Simulation summary

Mn2CdO3 in C2/m, ferromagnetically ordered / AM05 / net moment 1.65 μB per atom
NiMnMg2 in P6_3cm / DFT-PBE / net moment 0.95 μB per atom
Sr2HfRuO6 in P4/mmm / DFT-HSE06 / net moment 0.20 μB per atom
NiMnCs2F6 in R3m / PBE+U / net moment 0.20 μB per atom [expt.: CsMn0.5Ni0.5F3 (alloy, 6H, P63/mmc): saturation moment per atom 0.088 μB (0 K)]
KMgNiO6I in P312 / DFT-r2SCAN / net moment 0.20 μB per atom
ZnHgCuCr in P4mm, P = 8 GPa / DFT-PBE / net moment 0.82 μB per atom
Ti2TaVO8 in Cmm2 / DFT-PBEsol / net moment 0.17 μB per atom
NiS in P63/mmc, on the lattice of NiSe / r²SCAN+rVV10 / net moment 0.80 μB per atom
ZnMnO2 in Pmc2_1 / WC / net moment 1.24 μB per atom
RuTiSr2O6 in P4/mmm, P = 1.5 GPa / DFT-r2SCAN / net moment 0.20 μB per atom
RuTiBa2O6 in P4/mmm / DFT-r2SCAN (remark: doubtful) / net moment 0.20 μB per atom
CoMnSe in F-43m, in the unit cell of MnCoTe / DFT (LDA) / net moment 1.33 μB per atom